Computed values

SnSi$_{4}$C$_{5}$ [No. 156] by DFT-LDA -> computed energy band gap 0.74 eV
MgPbSe$_{2}$ [No. 122] by DFT-LDA -> orientationally averaged effective hole mass (harmonic average) 0.707 mₑ, second-order elastic constant C$_{11}$ 52.43 GPa, second-order elastic constant C$_{12}$ 43.80 GPa, second-order elastic constant C$_{13}$ 41.84 GPa, second-order elastic constant C$_{33}$ 42.98 GPa
hcp Fe [P63/mmc], spins up-up-down by MGGAC -> magnetization M 0.53 μB/atom; vs measured: Fe (bcc, Im-3m): saturation moment per atom = 2.2 μB (0 K)
CsKTeSe [No. 156] by PET-OMat-S (machine-learned potential) (remark: without LO-TO splitting) -> highest phonon wavenumber at q = 0 (without LO–TO splitting) 214 1/cm
VPd$_{6}$Au$_{2}$ [No. 12] by WC -> magnetization M 0.14 μB/atom
WSBr$_{4}$ [No. 2], P = 2 GPa by r2SCAN+D3(BJ) -> effective mass of electrons 2.35 mₑ
MnAu$_{3}$Mg [No. 11], fixed MnAu$_{3}$Al cell by DFT (PBEsol) -> density of electronic states g(E) within roughly 0.2 eV on either side of the Fermi level 0.372 states/eV per atom, spin polarization near E$_{F}$ -17.52 %, largest single-site spin moment (m$_{max}$) 3.775 μ_B
NbSn$_{2}$S$_{2}$Se$_{4}$ [No. 156], (0001) in-plane biaxial strain of -1.2% by WC -> computed energy band gap 0.00 eV
Ni2Cu [Immm] by r2SCAN meta-GGA -> density of electronic states g(E) within roughly 0.2 eV on either side of the Fermi level 1.181 states/eV per atom, average Fermi velocity 2.616 10⁵ m/s, spin polarization near E$_{F}$ -73.48 %, largest single-site spin moment (m$_{max}$) 0.646 μ_B
Ag$_{2}$Hg$_{2}$TiS$_{4}$ [No. 121] by DFT-LDA -> average volume per atom 20.6 Å3/atom
CdBe$_{4}$S$_{3}$Te$_{2}$ [No. 44] by r2SCAN meta-GGA -> computed direct band gap 1.746 eV
AuHg2GaTe4 [I-4] by MACE-MPA-0 (machine-learned potential) -> G$_{Hill}$ 13.05 GPa, Young's modulus E in the Hill approximation 35.10 GPa, second-order elastic constant C$_{11}$ 48.02 GPa, second-order elastic constant C$_{12}$ 32.74 GPa, second-order elastic constant C$_{13}$ 32.65 GPa, second-order elastic constant C$_{33}$ 47.10 GPa
IrPd$_{3}$Ge$_{4}$ [No. 6] by SevenNet-l3i5 (machine-learned potential) (remark: without LO-TO splitting) -> highest phonon wavenumber at q = 0 (without LO–TO splitting) 208 1/cm
Ti$_{5}$In$_{3}$ [No. 65] by r2SCAN+SOC -> average volume per atom 18.6 Å3/atom
Fe$_{8}$Al$_{3}$ [No. 166], treated as non-magnetic by DFT-LDA (remark: doubtful: it includes the strain energy of another functional's geometry) -> relative energy vs. the run started from ferromagnetic order 101.1 meV per Fe atom
Fe$_{5}$Mn$_{3}$ [No. 139] by PBEsol+SOC -> magnetization M 1.63 μB/atom
K2HfRuO6 [Fm-3m] by r2SCAN meta-GGA -> density of electronic states g(E) within roughly 0.2 eV on either side of the Fermi level 0.336 states/eV per atom, spin polarization near E$_{F}$ 90.07 %, G$_{Hill}$ 110.5 GPa, Young's modulus E in the Hill approximation 275.0 GPa, second-order elastic constant C$_{11}$ 386.1 GPa, second-order elastic constant C$_{12}$ 76.14 GPa
SrCu$_{2}$GeS$_{4}$ [No. 121], fixed CaCu$_{2}$GeS$_{4}$ cell by AK13 -> E$_{onset}$ (α = 10 μm⁻¹) 2.474 eV, optical reflectivity at a wavelength of 589 nm 22.01 %, index of refraction at 589 nm 2.768, optical constant k at λ = 589 nm 0.009, index of refraction at 193 nm 2.179, optical constant k at λ = 193 nm 0.757
HfTiSe$_{4}$ [No. 8] by BEEF-vdW (remark: doubtful: the cells may differ in a second way, such as a distortion that only some of them made, so their differences needn't come from the stated change) -> computed energy band gap 0.00 eV
Li$_{8}$Sn [No. 139] by r2SCAN meta-GGA (remark: doubtful) -> nearest-neighbor distance averaged over all atoms 2.752 Å, ⟨d⟩ from the Sn site to its 12 NNs 2.926 Å
CaCu$_{3}$Si$_{2}$ [No. 12] by vdW-DF-cx (remark: doubtful: it includes the strain energy of another functional's geometry) -> total energy with respect to the P6/mmm structure -63.50 meV per atom
Ag2Zn5Al [I4/mmm], started as I4/mmm by DFT (PBEsol) -> density of electronic states g(E) within roughly 0.2 eV on either side of the Fermi level 0.314 states/eV per atom
TaNb$_{2}$Si$_{2}$ [No. 127], (110) in-plane biaxial strain of -0.8% by DFT (PBEsol) -> density of electronic states g(E) within roughly 0.2 eV on either side of the Fermi level 0.618 states/eV per atom, strain energy E$_{s}$ 2.743 meV per atom, avg. in-plane stress (+ = tension) -3.242 GPa
Ta$_{2}$CrFe [No. 225] by revTPSS -> density of electronic states g(E) within roughly 0.4 eV on either side of the Fermi level 0.586 states/eV per atom
Mo$_{3}$Sb [No. 223] by DFT (PBEsol) -> density of electronic states g(E) within roughly 0.2 eV on either side of the Fermi level 0.695 states/eV per atom
CrMn$_{2}$Fe [No. 225] by vdW-DF-C09 (remark: doubtful: it includes the strain energy of another functional's geometry) -> formation energy per atom 0.16 eV/atom
CdAl$_{2}$SnO$_{6}$ [No. 164], (0001) in-plane biaxial strain of +1% by rev-vdW-DF2 -> average volume per atom 11.7 Å3/atom
ZrTa$_{5}$C$_{3}$Ge$_{3}$ [No. 156] by r2SCAN meta-GGA -> density of electronic states g(E) within roughly 0.4 eV on either side of the Fermi level 0.534 states/eV per atom
Ga$_{2}$Al$_{5}$P$_{4}$As$_{3}$ [No. 160], (10$\bar{1}$0)-plane biaxial strain: +1.5%, cell clamped out of plane by optPBE-vdW -> computed direct band gap 1.397 eV
Ru2Ni3Ag3 [Pmm2] by PBEsol+DMFT -> max. long-lived d moment (PM state) 0.813 μ_B, maximum instantaneous local moment of a d shell 1.683 μ_B, effective mass enhancement 1.875
Pu [No. 70], (010)-plane biaxial strain: +3.6%, cell clamped out of plane by TASK -> density of electronic states g(E) within roughly 0.2 eV on either side of the Fermi level 2.155 states/eV per atom, average Fermi velocity 2.509 10⁵ m/s
HgZnSeTe [C2], P1 order with 67% unlike pairs by Stillinger-Weber (force field) -> total energy with respect to the Cc-ordered phase 2.696 meV per atom